When NaPF6 (Fm-3m, no. 225) is calculated with AM05 (remark: doubtful), the hole mass (harmonic mean over directions) is 6.364 m_e.

When ordered Sn0.125Si0.875C (P3m1, no. 156) (+1.2% equibiaxial strain in (0001)) is calculated with HSEsol, the calculated band gap is 1.76 eV.

We ran PBEsol on ordered Ta0.5Nb0.5P (Pmm2, no. 25) and found that its longest distance from P to its first shell of neighbours is 2.522 Å.

When the aluminum chromium carbide Al4Cr3C6 (R-3m, no. 166) is calculated with PET-OMat-S (machine-learned potential) (remark: without LO-TO splitting), the highest zone-center phonon is 832 cm-1.

We ran GFN1-xTB (tight binding) on the niobium tungsten sulfide NbWS4 (Cm, no. 8) (-1% equibiaxial strain in (100)) and found that its density of states within about 0.2 eV of the Fermi level is 0.693 states/eV per atom and its mean in-plane stress, positive in tension is -1.936 GPa.

We ran PBE on the beryllium yttrium niobium silicide Be2YNbSi2 (P-3m1, no. 164) (-2% equibiaxial strain in (0001)) and found that its density of states within about 0.2 eV of the Fermi level is 0.202 states/eV per atom.

When SiSe2 (I-42d, no. 122) (cell parameters taken from SiS2) is calculated with GLLB-SC, the electron effective mass is 0.41 m_e.

We ran HSE06@PBE on a two-dimensional crystal of ordered Hf0.8Zr0.2S2 (uniaxial ΔL/L0 = +3% along the in-plane direction orthogonal to a shortest lattice vector) and found that its calculated band gap is 2.10 eV.

When ZrPdGe2Si2 (C2) is calculated with r2SCAN+rVV10, the formation energy is -0.16 eV/atom.

When Co2SSb2O (Pm) (+1.5% biaxial strain in the (010) plane) is calculated with PBE (remark: doubtful), the density of states within about 0.2 eV of the Fermi level is 0.255 states/eV per atom.

When the Eu-Mg-Bi compound EuMg2Bi2 (P-3m1, no. 164) (+2.4% biaxial (0001) strain at constant perpendicular cell length) is calculated with r2SCAN, the density of states within about 0.2 eV of the Fermi level is 0.557 states/eV per atom, the spin polarisation near the Fermi level is 99.58 % and the largest spin moment on one atom is 6.597 μB.

When Hf3Si3N8 (C2, no. 5) is calculated with MACE-MPA-0 (machine-learned potential) (remark: without LO-TO splitting), the highest zone-center phonon is 856 cm-1.